DFT results

Calculations on a (001)-oriented surface of Mg$_{4}$Co (C2/c, No. 15) (11.7 Å thin film) with DFT (r2SCAN) yield a net moment of 0.22 μB/atom.
Calculations on CsNiC2N2Br (I4/mmm) with hybrid DFT (HSE06) yield a net moment of 0.14 μB/atom.
Calculations on a (11$\bar{2}$0)-oriented surface of Co$_{2}$AgAl (P$\bar{6}$m2, No. 187) (8.0 Å thin film) with r²SCAN+rVV10 yield a net moment of 0.84 μB/atom.
Calculations on Cs2Ti2TeSe3 (P1) with DFT-PBEsol yield a net moment of 0.25 μB/atom.
With hybrid DFT (HSE06), we obtain for a (100)-oriented surface of MnAuO$_{3}$ (P2$_{1}$/m, No. 11) (4.4 Å thin film) (remark: not the ground state) a net moment of 0.80 μB/atom.
With HISS, we obtain for a slab model of the (0001) surface of Ba$_{2}$NiF$_{6}$ (thickness: approx. 9 Å, indexing: ordered cell, substitution: Sr for outermost Ba) a net moment of 0.22 μB/atom.
With vdW-DF-C09, we obtain for a (001)-oriented surface of MnPd$_{4}$ (I4/m, No. 87) (3.9 Å thin film) (remark: not the ground state) a net moment of 0.96 μB/atom.
With hybrid DFT (HSE06), we obtain for KMnVF$_{6}$ (P312, No. 149) a net moment of 0.78 μB/atom.
With DFT (r2SCAN), we obtain for Fe$_{2}$ZnAl (P4/mmm, No. 123) a net moment of 1.23 μB/atom.
Calculations on a (110)-oriented surface of Fe$_{3}$Co$_{2}$Pd (P4/mmm, No. 123) (7.7 Å thin film) with DFT (r2SCAN) yield a net moment of 2.19 μB/atom.
With DFT (r2SCAN), we obtain for the (110) surface of Fe2Pt4Ni3 (C2/m) (10.2 Å film) a net moment of 1.19 μB/atom.
With DFT (r2SCAN), we obtain for CoPd (Pmma, No. 51) a net moment of 1.21 μB/atom. When CoPd (Fm-3m) is measured, the saturation moment per atom is 1.16 μB (extrapolated to 0 K and infinite field, magnetic induction).
Calculations on B1 NpS with hybrid DFT (HSE06) yield a net moment of 1.88 μB/atom.
Calculations on a (100)-oriented surface of NaCoF$_{3}$ (Pnma, No. 62) (8.4 Å thin film) with hybrid DFT (HSE06) (remark: not the ground state) yield a net moment of 0.60 μB/atom.
With SCAN+rVV10, we obtain for HoMn$_{2}$Si$_{2}$ (I4/mmm, No. 139) a net moment of 1.67 μB/atom. In the lab, HoMn2Si2 (I4/mmm) shows a saturation moment per atom of 1.33 μB (ThCr2Si2 type, powder, 4.2 K, at 20 kOe, Faraday method).
Calculations on a (101)-oriented surface of TaMn$_{5}$Al$_{4}$ (P4/mmm, No. 123) (11.7 Å thin film) with DFT-PBEsol yield a net moment of 0.92 μB/atom.
With DFT (r2SCAN), we obtain for the (100) surface of FeCo4Ge (C2/m) (14.9 Å film) a net moment of 1.50 μB/atom.
With DFT-PBEsol, we obtain for Mn4RhAu3Sb4 (P-43m) a net moment of 1.50 μB/atom.
With DFT (r2SCAN), we obtain for a (110) film of HfZrCSi (about 12 Å thick (on the ordered crystal's own axes), with Ti for the outermost Si) a net moment of 0.20 μB/atom.
Calculations on Pu2O2ICl (P4mm) with DFT-PBEsol yield a net moment of 1.67 μB/atom.
With hybrid DFT (HSE06), we obtain for a (010)-oriented surface of LiVTiSe$_{4}$ (Cm, No. 8) (6.9 Å thin film) a net moment of 0.29 μB/atom.
Calculations on a (110)-oriented surface of MoFe$_{2}$Pt$_{3}$ (P4/mmm, No. 123) (5.7 Å thin film) with DFT (LDA) yield a net moment of 1.10 μB/atom.
With DFT-PBEsol, we obtain for Co$_{2}$PdNi$_{4}$ (R$\bar{3}$m, No. 166) a net moment of 0.90 μB/atom.
Calculations on ordered Mn$_{3}$Si$_{0.25}$Ge$_{0.75}$ (Pm$\bar{3}$m, No. 221) with hybrid DFT (HSE06) yield a net moment of 3.07 μB/atom.